First-principles data

## H<sub>3</sub>O⁺-mediated Si–O bond hydrolysis in Si(OH)<sub>2</sub>F–OSi(OH)<sub>3</sub> (SiO<sub>2</sub> cluster model) in aqueous solution, 1 further explicit water, etchant at 1 mol/L, associative path
B3LYP-D4/C-PCM results
remark: this method missed its lab check; with so few waters the barrier may be far off
Gibbs free energy increase at 25 °C between the two points that define the ωB97M-V barrier: 97.6 kJ/mol

## HF<sub>2</sub>⁻-mediated Ge–Si bond breaking with NH<sub>4</sub>⁺ participation in the SiGe model compound Ge(OH)<sub>3</sub>-SiH<sub>3</sub> in water, 3 further explicit waters, etchant at 1 mol/L, its parts already together, associative path
B3LYP-D4/C-PCM results
remark: this method missed its lab check; ωB97M-V's barriers for Ge and SiGe are far above those from measured etch rates
Gibbs free energy increase at 25 °C between the two points that define the ωB97M-V barrier: 176.6 kJ/mol

## Si-N bond breaking by H2O (H<sub>3</sub>PO<sub>4</sub>-assisted, aqueous, Si3N4 cluster model SiF<sub>3</sub>-NHSiH<sub>3</sub>), 3 further explicit waters, etchant at 1 mol/L, associative path
B3LYP-D4/C-PCM results
remark: this method missed its lab check; ωB97M-V's Si-N barriers are far below those from measured etch rates
Gibbs free energy increase at 25 °C between the two points that define the ωB97M-V barrier: 24.3 kJ/mol

## water-phase oxidation of Ge-H in the SiGe model cluster GeH(SiH<sub>3</sub>)<sub>2</sub>-H by peroxyacetic acid with HF, 3 further explicit waters, etchant at 1 mol/L, its parts already together, one-step oxidation
B3LYP-D4/C-PCM results
remark: this method missed its lab check; B3LYP-D4 and ωB97M-V disagree, so the saddle may be misplaced; ωB97M-V's barriers for Ge and SiGe are far above those from measured etch rates
Gibbs free energy increase at 25 °C between the two points that define the ωB97M-V barrier: 87.2 kJ/mol

## aqueous Si-N acid hydrolysis of SiF<sub>3</sub>-N(SiH<sub>3</sub>)<sub>2</sub> (SiN cluster model) with H<sub>3</sub>O⁺, 1 further explicit water, etchant at 1 mol/L, associative path
B3LYP-D4/C-PCM results
remark: this method missed its lab check; with so few waters the barrier may be far off; ωB97M-V's Si-N barriers are far below those from measured etch rates
Gibbs free energy increase at 25 °C between the two points that define the ωB97M-V barrier: 93.4 kJ/mol

## aqueous cleavage of the Si-O bond of SiF3-OAl(OH)3⁻ (a cluster model of a silicate of Al) by HF with H3O⁺, 3 further explicit waters, etchant at 1 mol/L, its parts already together, associative path
B3LYP-D4/C-PCM results
remark: this method missed its lab check; the metal has fewer neighbors than in many solids, so may react far more easily than its film; the metal may hold too few waters; forms with a further bridge, which can be much lower, were left out
Gibbs free energy increase at 25 °C between the two points that define the ωB97M-V barrier: 43.5 kJ/mol

## oxidation of the Si–Si bond in the silicon cluster model SiH<sub>2</sub>(SiH<sub>3</sub>)-SiH<sub>3</sub> by HO<sub>2</sub>⁻ in aqueous solution, 2 further explicit waters, etchant at 1 mol/L, multistep oxidation
B3LYP-D4/C-PCM results
remark: this method missed its lab check
Gibbs free energy increase at 25 °C between the two points that define the ωB97M-V barrier: 61.8 kJ/mol

## breaking of the Sc-O bond in a cluster model of Sc<sub>2</sub>O<sub>3</sub>, Sc(OH)F(H<sub>2</sub>O)-OSc(OH)<sub>2</sub>(H<sub>2</sub>O), on reaction with HF in the aqueous phase, 3 further explicit waters, etchant at 1 mol/L, a path on which the metal first binds the new group
B3LYP-D4/C-PCM results
remark: this method missed its lab check; the metal has fewer neighbors than in many solids, so may react far more easily than its film; the metal may hold too few waters; ωB97M-V's barriers on metals are below measured ones; forms with a further bridge, which can be much lower, were left out
Gibbs free energy increase at 25 °C between the two points that define the ωB97M-V barrier: 43.7 kJ/mol